MACE-MPA-0 (machine-learned potential) run on SnSi5 (P3m1), neutral H interstitial, 36-atom cell, Sn-rich finished: formation energy = 0.8 eV
PET-OMAD-S (machine-learned potential) run on Ag2 Al5 Sr1 (#71), Va_Sr[0], 32-atom cell, from the pure elements finished: formation energy = 2.9 eV
PET-OMAD-S (machine-learned potential) run on Cs2KCdF6 (C2/m), neutral Cd interstitial, 30-atom cell, from the pure elements finished: formation energy = -4.3 eV
r2SCAN run on Mg3Cd5S6Se2 (Cm), neutral Li interstitial, 32-atom cell, from the pure elements finished: formation energy = 0.5 eV